DFT results

Calculations on cubic perovskite SnPbO<sub>3</sub> with PBEsol yield a conduction-band effective mass of 0.25 mₑ.

Calculations on Rb2Na2Se3S3 (Cm) with PBE+D3(BJ) yield a conduction-band effective mass of 0.35 mₑ.

Calculations on Sc2AlN3 (Immm) with r2SCAN+rVV10 yield a conduction-band effective mass of 0.34 mₑ.

Calculations on h-BN ((0001) plane strained biaxially by +2.4%) with rev-vdW-DF2 yield a conduction-band effective mass of 0.52 mₑ.

Calculations on AlCuCl<sub>4</sub> (P2/m, No. 10) (ε_[100] = +2.4%, uniaxial) with PBE+D3(BJ) yield a conduction-band effective mass of 0.48 mₑ.

Calculations on SnPSe<sub>3</sub> (P2<sub>1</sub>/c, No. 14) (ε_[100] = -2%, uniaxial) with PBE (remark: doubtful: the k-points may have missed a band edge, or a crossing of bands) yield a conduction-band effective mass of 0.63 mₑ.

Calculations on Cd<sub>2</sub>P<sub>2</sub>O<sub>7</sub> (C2/m, No. 12) with r2SCAN yield a conduction-band effective mass of 0.42 mₑ.

With r2SCAN, we obtain for MoHfO<sub>5</sub> (C2/m, No. 12) (Cm-ordered, unlike-pair fraction 86%) (remark: doubtful) a conduction-band effective mass of 1.03 mₑ.

Calculations on VNb<sub>2</sub>TaO<sub>10</sub> (Pm, No. 6) (at 8 GPa) with PBEsol (remark: doubtful) yield a conduction-band effective mass of 2.09 mₑ.

Calculations on Ta<sub>2</sub>Sr<sub>2</sub>O<sub>7</sub> (Fd-3m, No. 227) with revPBE yield a conduction-band effective mass of 0.75 mₑ.

Calculations on ScGaO<sub>3</sub> (R32, No. 155) with PBEsol yield a conduction-band effective mass of 0.44 mₑ.

With GLLB-SC, we obtain for Cd3ZnTe2Se2 (Amm2) a conduction-band effective mass of 0.09 mₑ.

Calculations on HfMg<sub>2</sub>SiO<sub>6</sub> (Cc, No. 9) with WC yield a conduction-band effective mass of 0.44 mₑ.

With PBEsol, we obtain for Al<sub>2</sub>ScB<sub>5</sub>P<sub>8</sub> (Cm, No. 8) a conduction-band effective mass of 0.34 mₑ.

With LAK, we obtain for In<sub>2</sub>CaSbP (P6<sub>3</sub>mc, No. 186) a conduction-band effective mass of 0.23 mₑ.

With GLLB-SC, we obtain for ZrK<sub>2</sub>O<sub>3</sub> (Pnma, No. 62) (+6.75% shear, axes [001] and [010]) a conduction-band effective mass of 0.59 mₑ.

Calculations on trigonal YOF ((0001) plane strained biaxially by +2.4%) with PBE (remark: doubtful: the result may have an error that comes from the set-up or the analysis) yield a conduction-band effective mass of 1.34 mₑ.

Calculations on ordered MoSe<sub>1.5</sub>Te<sub>0.5</sub> (Imm2, No. 44) ((010) biaxial strain, ε<sub>∥</sub> = +3%, ε<sub>⊥</sub> = 0) with r2SCAN+D3(BJ) yield a conduction-band effective mass of 0.62 mₑ.

Calculations on Sr3HfTi2O9 (Cmmm) with mBJ (remark: doubtful: the result may have an error that comes from the set-up or the analysis) yield a conduction-band effective mass of 0.99 mₑ.

Calculations on CsLuZr2O6 (Amm2) (at 1.5 GPa) with revTPSS yield a conduction-band effective mass of 1.13 mₑ.

With SCAN, we obtain for AlIn<sub>5</sub>P<sub>6</sub> (P3m1, No. 156) a conduction-band effective mass of 0.08 mₑ.

Calculations on CdPb<sub>3</sub>Se<sub>4</sub> (C2/m, No. 12) ((100) plane strained biaxially by -1.5%) with PBE yield a conduction-band effective mass of 0.20 mₑ.

With r2SCAN, we obtain for B<sub>3</sub>Al<sub>2</sub>Sb<sub>5</sub> (C2, No. 5) a conduction-band effective mass of 0.30 mₑ.

With PW91, we obtain for Li2InGaO4 (P2/m) a conduction-band effective mass of 0.36 mₑ.